compound; space group; system; theory; result
Cu₅MnPt₂; Pbam; -; r²SCAN; "partial DOS of Mn 3d states at E_F per eV and Mn atom 0.21; partial DOS of Pt 5d states at E_F per eV and Pt atom 0.19; partial DOS of Cu 3d states at E_F per eV and Cu atom 0.097"
Fr₃Mn₂O₈; R3̄m; -; HSE; highest Mn on-site moment magnitude within atom-centered spheres 0.50 Bohr magnetons
Ir5CuZn6; Cmmm; 193Ir Mössbauer spectrum; r²SCAN; mean isomer shift δ with respect to metallic iridium -1.13 mm/s
CH₈N₃O₄PS; C2/c; -; r²SCAN+rVV10 shifted to the HSE06 gap; "direct-transition absorption onset at α = 1 × 10⁴ cm⁻¹ 5.28 eV; theoretical E_onset − E_g 0.38 eV; direct-transition absorption onset at α = 10 × 10⁴ cm⁻¹ 5.47 eV; 589 nm absorption coefficient due to k-conserving transitions 0.00 per μm; ideal solar cell efficiency for a 0.5 μm thick absorber with direct absorption only 0.0 %"
BK₂LiO₈P₂; P2₁/c; -; r²SCAN; "m_e* at 2° from the (100) plane normal 0.54 mₑ; electron mass parallel to the b-axis 0.57 mₑ; electron mass 2° off the c-axis 0.58 mₑ"
Ca3ZnSn2; Pnma; -; r²SCAN; DOS at E_F 0.40 per eV per atom
CdF₆HgK₂; P2₁/c; -; r²SCAN shifted to the HSE06 gap; "direct-transition absorption onset at α = 1 × 10⁴ cm⁻¹ 5.63 eV; theoretical E_onset − E_g 1.73 eV; direct-transition absorption onset at α = 10 × 10⁴ cm⁻¹ 5.90 eV; 589 nm absorption coefficient due to k-conserving transitions 0.00 per μm; ideal solar cell efficiency for a 0.5 μm thick absorber with direct absorption only 0.0 %"
Br₂ClCsPb; Cmcm; -; r²SCAN shifted to the HSE06 gap+SOC; "n(0) 1.99; high-frequency dielectric constant 3.97; RI at 589 nm 2.09; birefringence Δn at long wavelengths 0.067; refractive-index anisotropy at 589 nm 0.075; Abbe value 13"